First-principles data

r2SCAN on r2SCAN+rVV10 geometries run on Ru(0001) (clean surface), surface Ru atom (bonded to 9 Ru, and to F of the adsorbate; level with the adsorbate-free surface's top heavy atom; one of 2 alike) beside intact adsorbed hexafluorobutadiene, θ = 0.99 nm⁻² finished: Q_Bader of Ru (ground state) = 0.09 e, Bader charge of Ru with the core hole (hole charge included) = -0.19 e, max–min spread in initial-state Ru 3d5/2 chemical shifts among like atoms = 0.09 eV
r2SCAN on r2SCAN+rVV10 geometries run on clean RuAl(110) slab, surface Ru atom (bonded to 6 Al and 4 Ru, and to O of the adsorbate; level with the adsorbate-free surface's top heavy atom) beside intact adsorbed acetic acid, θ = 1.00 nm⁻² finished: Q_Bader of Ru (ground state) = -1.54 e, Bader charge of Ru with the core hole (hole charge included) = -1.41 e